formula, symmetry, method, density-of-states mass of conduction electrons [m_0], effective density of states in the conduction band at 300 K [per cm³], splitting between the lowest and second-lowest conduction bands [eV], m_h [m_0], m_h* (DOS) [m_0], hole effective density of states (Nv) at 300 K [per cm³]
BeZnGe2As4, I-4, DFT-r2SCAN, 0.37, 5.7e+18, 0.26, 0.33, 0.89, 2.1e+19